Computed values

| formula | symmetry | functional | electron density of states mass [m_e] | effective density of conduction states at 300 K [per cm³] | distance to the next conduction band [eV] | hole mass [m_e] | hole density of states mass [m_e] | effective density of valence states at 300 K [per cm³] |
|---|---|---|---|---|---|---|---|---|
| LaBS3 | C2/m | r2SCAN | 3.9 | 1.9e+20 | 0.02 | 0.92 | 2.5 | 9.7e+19 |